Calculated properties

Calculations on a F atom occupying an O lattice site neighboring a Cu atom occupying a Zn lattice site (F_O–Cu_Zn) in wurtzite ZnO (charge +1, spin 1/2, about Cs symmetry, nucleus: Zn with 4 O at 1.96 to 1.97 Å, 3.32 Å from the atom with the most spin, mean of 2 alike) with PBEsol on HSE06 geometries yield a zinc-67 nuclear quadrupole coupling constant (NQCC) of 3.29 MHz and a Voronoi spin population of the atom of 0.003 electrons.
With PBEsol on HSE06 geometries, we obtain for a native O interstitial (O_i) in InGaZnO4 in P2/m (Ga and Zn ordered in rows, charge -1, spin 1/2, about Cs symmetry, nucleus: Zn with 5 O at 1.96 to 2.15 Å, 1.96 Å from the atom with the most spin, mean of 2 alike) (remark: this charge is never the stable one; the state is in doubt) a zinc-67 nuclear quadrupole coupling constant (NQCC) of -17.2 MHz and a Voronoi spin population of the atom of 0.001 electrons.